DFT results

Compound  Space group  Method  Magnetic-moment-induced volume change ΔV/V [%]  ΣM [%]
Mn4SnSb3  P-6m2  r²SCAN  23.08  8.19